Calculated properties

With DFT-r2SCAN, we obtain for an isolated 0.65 nm thick (112) slab of TaP [I41md] (6 atomic layers thick, inequivalent surfaces, Ta termination on top, current in the [11-1] direction at 300 K) (remark: not checked against measurements; magnetic here, unlike the bulk, perhaps spuriously; functionals differ widely on its moments) a ballistic conductance per width (Fermi level shifted by -0.2 eV) of 1.71 G₀/nm, a ballistic conductance per width (Fermi level shifted by -0.1 eV) of 1.49 G₀/nm, a ballistic conductance per width (Fermi level shifted by +0.1 eV) of 1.68 G₀/nm and a ballistic conductance per width (Fermi level shifted by +0.2 eV) of 2.34 G₀/nm.

With PBEsol + non-self-consistent spin-orbit coupling on rescaled r²SCAN geometries, we obtain for an isolated 3.08 nm thick (100) slab of Ag [Fm-3m] ([011] transport, 15 ML slab, 300 K) (remark: not checked against measurements) a ballistic conductance per width of 35.4 G₀/nm, a ballistic conductance per cross-sectional area of 0.903 ×10¹⁵ S/m², a ratio to the bulk's ballistic conductance per area of 0.977 and a ratio to the bulk's conductivity (at the same constant relaxation time) of 0.940.

Calculations on a free-standing 1.19 nm thick (001) film of PtSi [Pnma] (16 atomic layers, both faces Si-terminated and cut 0.66 Å above the next Pt layer, 300 K, current along [100]) with DFT-r2SCAN (remark: not checked against measurements) yield a ballistic conductance per width of 4.17 G₀/nm, a ballistic conductance per cross-sectional area of 0.271 ×10¹⁵ S/m², a ratio to the bulk's ballistic conductance per area of 0.594 and a ratio to the bulk's conductivity (at the same constant relaxation time) of 0.439.

With DFT-r2SCAN, we obtain for an isolated 2.98 nm thick (001) slab of TiSi2 [Fddd] ([100] transport at 300 K, thickness of 14 atomic layers, lattice parameters ordered a < b < c) (remark: not checked against measurements) a ballistic conductance per width (Fermi level shifted by -0.2 eV) of 24.5 G₀/nm, a ballistic conductance per width (Fermi level shifted by -0.1 eV) of 23.0 G₀/nm, a ballistic conductance per width (Fermi level shifted by +0.1 eV) of 20.9 G₀/nm and a ballistic conductance per width (Fermi level shifted by +0.2 eV) of 21.9 G₀/nm.

Calculations on an isolated 1.1 nm thick (100) slab of Mo [Im-3m] (7 atomic layers thick, top surface covered by an ordered nitrogen overlayer at 10.1 atoms nm⁻², T = 300 K, current ∥ [011]) with RPBE on rescaled r²SCAN geometries (remark: not checked against measurements) yield a ballistic conductance per width (Fermi level shifted by -0.2 eV) of 11.0 G₀/nm, a ballistic conductance per width (Fermi level shifted by -0.1 eV) of 10.9 G₀/nm, a ballistic conductance per width (Fermi level shifted by +0.1 eV) of 12.1 G₀/nm and a ballistic conductance per width (Fermi level shifted by +0.2 eV) of 11.6 G₀/nm.

With PBEsol on rescaled r²SCAN geometries, we obtain for a free-standing 1.05 nm thick (110) film of RhAl [Pm-3m] (5 atomic layers, with 8 Cl atoms/nm² adsorbed in an ordered layer on the top face, 300 K, current along [1-10]) (remark: not checked against measurements; the adsorbed atoms are so close that they probably repel and overlap) a ballistic conductance per width (Fermi level shifted by -0.2 eV) of 5.13 G₀/nm, a ballistic conductance per width (Fermi level shifted by -0.1 eV) of 5.01 G₀/nm, a ballistic conductance per width (Fermi level shifted by +0.1 eV) of 4.51 G₀/nm and a ballistic conductance per width (Fermi level shifted by +0.2 eV) of 4.37 G₀/nm.

With RPBE on rescaled r²SCAN geometries, we obtain for an isolated 2.36 nm thick (111) slab of Al3Sc [Pm-3m] ([10-1] transport, 10 ML slab, 300 K) (remark: not checked against measurements) a ballistic conductance per width of 12.2 G₀/nm, a ballistic conductance per cross-sectional area of 0.397 ×10¹⁵ S/m², a ratio to the bulk's ballistic conductance per area of 0.707 and a ratio to the bulk's conductivity (at the same constant relaxation time) of 0.446.

With DFT-r2SCAN, we obtain for a free-standing 1.23 nm thick (111) film of CoSi2 [Fm-3m] (12 atomic layers, both faces Si-terminated and cut 0.77 Å above the next Co layer, with 8.2 N atoms/nm² adsorbed in an ordered layer on the top face, 300 K, current along [10-1]) (remark: not checked against measurements; the adsorbed layer is unstable against desorbing as molecules) a ballistic conductance per width (Fermi level shifted by -0.2 eV) of 10.7 G₀/nm, a ballistic conductance per width (Fermi level shifted by -0.1 eV) of 11.0 G₀/nm, a ballistic conductance per width (Fermi level shifted by +0.1 eV) of 10.2 G₀/nm and a ballistic conductance per width (Fermi level shifted by +0.2 eV) of 9.26 G₀/nm.

With RPBE on rescaled r²SCAN geometries, we obtain for an isolated 0.75 nm thick (100) slab of RuAl [Pm-3m] (5-atomic-layer slab, Al termination on both surfaces, ordered F overlayer adsorbed on the upper one at a coverage of 5.6 atoms/nm², 300 K, current ∥ [010]) (remark: not checked against measurements) a ballistic conductance per width (Fermi level shifted by -0.2 eV) of 8.56 G₀/nm, a ballistic conductance per width (Fermi level shifted by -0.1 eV) of 7.45 G₀/nm, a ballistic conductance per width (Fermi level shifted by +0.1 eV) of 5.10 G₀/nm and a ballistic conductance per width (Fermi level shifted by +0.2 eV) of 5.23 G₀/nm.

With RPBE on rescaled r²SCAN geometries, we obtain for an isolated 0.93 nm thick (111) slab of NiSi2 [Fm-3m] ([10-1] transport at 300 K, 9 atomic layers, two Si-terminated surfaces with an as-cut outer Si–Ni interlayer distance of 0.78 Å) (remark: not checked against measurements) a ballistic conductance per width of 7.33 G₀/nm, a ballistic conductance per cross-sectional area of 0.599 ×10¹⁵ S/m², a ratio to the bulk's ballistic conductance per area of 1.01 and a ratio to the bulk's conductivity (at the same constant relaxation time) of 0.907.

With RPBE on rescaled r²SCAN geometries, we obtain for a free-standing 0.88 nm thick (100) film of CoSi [P213] (16 atomic layers, both faces Co/Si-terminated and cut 0.87 Å above the next Co/Si layer, 300 K, current along the less conductive in-plane <100> axis) (remark: not checked against measurements; functionals differ widely on its moments) a ballistic conductance per width (Fermi level shifted by -0.2 eV) of 3.10 G₀/nm, a ballistic conductance per width (Fermi level shifted by -0.1 eV) of 3.22 G₀/nm, a ballistic conductance per width (Fermi level shifted by +0.1 eV) of 4.11 G₀/nm and a ballistic conductance per width (Fermi level shifted by +0.2 eV) of 2.86 G₀/nm.

With DFT-r2SCAN, we obtain for an isolated 1.82 nm thick (110) slab of NiAl [Pm-3m] ([1-10] transport, 9 ML slab, 300 K) (remark: not checked against measurements) a ballistic conductance per width of 21.1 G₀/nm, a ballistic conductance per cross-sectional area of 0.896 ×10¹⁵ S/m², a ratio to the bulk's ballistic conductance per area of 0.871 and a ratio to the bulk's conductivity (at the same constant relaxation time) of 0.759.

With PBEsol + non-self-consistent spin-orbit coupling on rescaled r²SCAN geometries, we obtain for an isolated 0.43 nm thick (100) slab of Mo2N [I41/amd] ([001] transport, 2 ML slab, 300 K) (remark: not checked against measurements) a ballistic conductance per width of 4.74 G₀/nm, a ballistic conductance per cross-sectional area of 0.869 ×10¹⁵ S/m², a ratio to the bulk's ballistic conductance per area of 0.989 and a ratio to the bulk's conductivity (at the same constant relaxation time) of 0.700.

Calculations on an isolated 0.7 nm thick (10-10) slab of Ru [P63/mmc] (6 atomic layers thick, both surfaces Ru-terminated and cut 0.78 Å above the subsurface layer, ordered Cl overlayer of 8.7 atoms nm⁻² on top, T = 300 K, current in the [0001] direction) with PBEsol on rescaled r²SCAN geometries (remark: not checked against measurements; functionals differ widely on its moments; the adsorbed atoms are so close that they probably repel and overlap) yield a ballistic conductance per width of 8.72 G₀/nm, a ballistic conductance per cross-sectional area of 0.966 ×10¹⁵ S/m², a ratio to the bulk's ballistic conductance per area of 0.570, a ratio to the bulk's conductivity (at the same constant relaxation time) of 0.259 and a ratio to the clean film's ballistic conductance (along the same crystal direction) of 0.670.

With RPBE on rescaled PBEsol geometries, we obtain for an isolated 0.8 nm thick (111) slab of Co [Fm-3m] ([10-1] transport, 4 ML slab, 300 K) (remark: not checked against measurements; a lower magnetic state may have been missed) a ballistic conductance per width of 12.2 G₀/nm, a ballistic conductance per cross-sectional area of 1.15 ×10¹⁵ S/m², a ratio to the bulk's ballistic conductance per area of 0.724, a ratio to the bulk's conductivity (at the same constant relaxation time) of 0.878 and a share of the ballistic conductance in the majority spin channel of 46 %.

With DFT-r2SCAN, we obtain for an isolated 1.15 nm thick (100) slab of ZrN [Fm-3m] ([001] transport, 5 ML slab, 300 K) (remark: not checked against measurements) a ballistic conductance per width of 14.1 G₀/nm, a ballistic conductance per cross-sectional area of 0.951 ×10¹⁵ S/m², a ratio to the bulk's ballistic conductance per area of 0.906 and a ratio to the bulk's conductivity (at the same constant relaxation time) of 0.790.